calcium lead titanium oxide Ca7PbTi8O24 (I-4m2, No. 119), (1 1 2) facet | r2SCAN | surface energy 1.39 J m⁻²
yttrium germanide Y4Ge3 (I-43d, No. 220) | PBEsol | computed VBM–CBM gap 0.00 eV